First-principles data

At the r2SCAN with hybrid band edges level, a-La0.8Ga0.2O1.5 on a 4H-SiC substrate (remark: a learned potential made the glass) shows a hole tunneling barrier of 1.875 eV.

According to r2SCAN+rVV10 with HSE06 band edges, P4/nmm AcOBr(001) on P-4m2 AlInAs2(001) [zincblende (100)] has a valence band discontinuity ΔEv (positive if higher in the film) of -2.79 eV and a conduction band discontinuity ΔEc (positive if higher in the film) of 0.99 eV.

At the r²SCAN level, a-Y2O3 on a 4H-SiC substrate (remark: a learned potential made the glass) shows a gate dielectric density of 4.997 g/cm³ and an ε∞ of the gate dielectric of 3.810.

According to r2SCAN+rVV10 with HSE06 band edges, SnO2(110) contacted by Cr(100) (remark: this method failed a lab check: a barrier's change between two metals on one substrate) has a Schottky barrier Φn of -0.27 eV and a Schottky barrier Φp of 3.12 eV.

At the HSE06 + SOC level, the InP–In0.625Ga0.375As heterointerface, coherently strained to (001)-oriented AlAs0.625Sb0.375 shows a conduction band discontinuity ΔEc (positive if higher in the second layer) of -0.367 eV, a valence band discontinuity ΔEv (positive if higher in the first layer) of -0.480 eV, a computed Eg(first layer) of 1.393 eV and a computed Eg(second layer) of 0.547 eV.

According to r2SCAN with HSE06 band edges, ScAs on InAlAs2(001) (remark: this method failed a lab check: a barrier's change between two contacts on one III–V crystal; this method failed a lab check: a barrier's change between two nitrides or other such compounds on Si or Ge) has a Schottky barrier Φn of 0.77 eV and a Schottky barrier Φp of 0.59 eV.

According to r2SCAN+rVV10, LaPd3(110) grown on La2O2Te(103) (remark: this method failed a lab check: work of separation) has an ideal work of separation (W_sep) of 1.63 J/m².

According to r2SCAN+rVV10 with HSE06 band edges, the BiOI monolayer/Sb(01-12) interface (remark: this method failed a lab check: a barrier's change between two contacts, against spectra) has a Schottky barrier Φp of 2.333 eV.

According to r2SCAN+rVV10, Cu(111) on Sb2O3(100) (valentinite structure) has an interfacial spacing d of 2.32 angstrom.

According to r2SCAN+rVV10, TiAl(110) grown on Hf2S(0001) has an ideal work of separation (W_sep) of 3.58 J/m², a shortest interatomic distance across the interface of 2.80 angstrom and a work function difference (film minus the substrate) of -0.30 eV.

At the r2SCAN+rVV10 with HSE06 band edges level, SrTiN2(001) contacted by Pd4Se(100) (remark: this method failed a lab check: a barrier's change between two metals on one substrate) shows a Schottky barrier Φn of 0.89 eV and a Schottky barrier Φp of 1.03 eV.

According to r2SCAN with HSE06 band edges, HfSi2 on Si(110), with segregated Mo (remark: this method failed its lab check) has a Schottky barrier Φn of 0.53 eV and a Schottky barrier Φp of 0.58 eV.

According to r²SCAN, TiSi on CdS(000-1) has a specific interface energy γi of -0.27 J/m².

According to r²SCAN, Te substituting for Si at the Si(001)/SiO2 interface (rough model) (incorporated dose: 0.42x10^14 at/cm2) (remark: an idealized interface; this method failed its lab check) has a ΔE_seg (bulk Si → interface) of -1.68 eV and an upward shift of the SiO2 band edges relative to silicon caused by the dopant of 0.01 eV.

According to r2SCAN+rVV10, a Zn(0001)/CaO(001) stack has an interfacial spacing d of 2.83 angstrom.

According to r2SCAN+rVV10, R-3m Bi3Se4(0001) on Pnnm Pd2B(110) has an ideal work of separation (W_sep) of 1.14 J/m², a shortest interatomic distance across the interface of 2.54 angstrom and a work function difference (film minus the substrate) of 0.26 eV.

At the r2SCAN+rVV10 level, a film of AlGaAs2(001) [zincblende (100)] on CuBr(100), lattice match 2 (remark: not checked against measurements) shows a valence band discontinuity ΔEv (positive if higher in the film) of -0.73 eV and a conduction band discontinuity ΔEc (positive if higher in the film) of -0.23 eV.

At the r²SCAN level, a-Be2La2O5 on a GaN substrate (remark: a learned potential made the glass) shows a gate dielectric density of 5.302 g/cm³ and an ε∞ of the gate dielectric of 3.806.

According to r2SCAN+rVV10, a Li(110)/WSi2(001) stack has an interfacial spacing d of 1.71 angstrom.

At the r2SCAN+rVV10 level, LaCuO2(01-12) grown on HgCdO2(11-1) shows an ideal work of separation (W_sep) of 0.86 J/m², a shortest interatomic distance across the interface of 2.32 angstrom and an interface dipole (ID) of -0.14 eV.

According to r²SCAN, a-HfO2 with a largely disordered BeW overlayer, with 2 O/nm² at the interface (remark: a learned potential made the glass; this method failed its lab check) has an effective metal work function of 3.947 eV.

According to r2SCAN+rVV10, NbTe2(20-1) grown on Zn(0001) has an ideal work of separation (W_sep) of 0.60 J/m², a shortest interatomic distance across the interface of 2.78 angstrom and a work function difference (film minus the substrate) of 0.76 eV.

At the r²SCAN level, HfH2 in contact with Si(001) shows a specific interface energy γi of 1.19 J/m².

At the r2SCAN+rVV10 with dielectric-dependent hybrid r2SCAN band edges level, a film of AlP(110) on Ga2AsP(100) [zincblende (110)], lattice match 3 (remark: this method missed its lab check) shows a valence band discontinuity ΔEv (positive if higher in the film) of -1.03 eV and a conduction band discontinuity ΔEc (positive if higher in the film) of -0.33 eV.